compound  symmetry  system  functional  greatest distance moved by any host atom [Å]
GaAlN2  Cm  neutral Al interstitial, 36-atom cell  r2SCAN meta-GGA  1.153